Calculated properties

Compound & Symmetry & Theory & Compression modulus [GPa] \\
\hline
MgTi$_4$GeN$_4$ & P6$_3$/mmc & r²SCAN & 213 \\
Ga$_{11}$Ti$_2$V$_{11}$O$_{48}$ & P1 & r²SCAN & 170 \\
Cu$_4$GeO$_4$ & I$\bar{4}$m2 & r²SCAN+U & 55 \\
LaSeS & P2$_1$/c & r²SCAN+rVV10 & 74 \\
SnTaS2 & P-6m2 & r²SCAN & 80 \\
LaAcO$_2$Te & I4mm & r²SCAN+rVV10 & 71 \\
CuGeAsTe & R3m & r²SCAN+rVV10 & 66 \\
Ca$_4$GaSe$_3$ & Cmcm & r²SCAN & 49 \\
BiSbTe$_4$ & Cm & r²SCAN+rVV10 & 25 \\
SrCuZnAl$_3$ & P$\bar{6}$m2 & PBEsol & 73 \\
AgNbN2 & R-3m & r²SCAN+rVV10 & 191 \\
Sr$_2$Al$_2$TiGeO$_6$(BO$_3$)$_2$ & R$\bar{3}$ & r²SCAN & 119 \\